Calculated properties

According to rev-vdW-DF2//r2SCAN+rVV10, the etch step (*O)2SiF2 + HF(g) + H2O(g) → (*O)SiF3 + *OH + H2O(g) (HF breaking the Si-O back bond, with H2O as the proton's relay; once the site has reacted with 1 HF) on (101) surface of α-cristobalite SiO2 with 4.9 F/nm² (1.63 nm^2 surface supercell) (remark: not checked against measurements; a better way to the gas may need less) has a ΔE_des of the gaseous product of 0.45 eV.